Compound & System & Theory & Calculated band gap [eV] \\
\hline
ZrHf2S6 & sheet & DFT-r2SCAN & 1.47 \\